Crystal  Case  Functional  Mean N–Mo bond distance between adsorbate and surface [Å]  Mean Bader (QTAIM) charge of a molecule's largest adsorbed fragment [e]  Shift in the slab cell's dipole moment on inhibitor coverage, relative to the uninhibited surface (positive end towards vacuum counted as positive) [e Å]
Mo(110)-(2×1)-O (0.5 ML, threefold hollow sites)  full inhibitor layer of aniline (bound by aniline → C6H6N* + ½ H2), surface cell area 1.82 nm², 3.9 molecules nm⁻²  r2SCAN+rVV10  2.18  -0.45  1.23